Calculated properties

ωB97M-V//PBE0-D3(BJ) gives the gas-phase reaction Ru(CO)4(NH3) → Ru(CO)4 + NH3 (remark: this method missed its lab check) a Gibbs energy of reaction at 500 K and 1 bar of 11 kJ/mol.